Simulation summary

a 4-layer stack of WSe2 in AbA BaB AcA CaC stacking, sites lettered from the bottom, anions in capitals
functional: rev-vdW-DF2 with spin-orbit coupling
remark: not checked against measurements
layer 1 character of the conduction-band minimum (bottom layer = 1): 12 %
layer 2 character of the conduction-band minimum (bottom layer = 1): 49 %
layer 3 character of the conduction-band minimum (bottom layer = 1): 32 %
layer 4 character of the conduction-band minimum (bottom layer = 1): 6 %

4-layer MoSe2 nanosheet with AbA–BcB–AbA–BcB interlayer registry, anion positions in capital letters, lowest atomic plane first
functional: HSE06 on r2SCAN+rVV10 geometries
remark: not checked against measurements
layer 1 character of the conduction-band minimum (bottom layer = 1): 15 %
layer 2 character of the conduction-band minimum (bottom layer = 1): 31 %
layer 3 character of the conduction-band minimum (bottom layer = 1): 40 %
layer 4 character of the conduction-band minimum (bottom layer = 1): 14 %